We ran PBEsol ΔSCF on r2SCAN+rVV10 geometries on a surface Zn atom (bonded to 3 O, and to O of the adsorbate; 1.8 Å below the adsorbate-free surface's top heavy atom) beside intact adsorbed Mo(CO)6 on clean amorphous InGaZnO4 surface (surface coverage 0.86 nm⁻²) (remark: its lab check passed, but had no case like this; one small patch, and a learned potential made the glass) and found that its ΔEB(Zn 2p3/2) relative to the substrate line is 0.60 eV.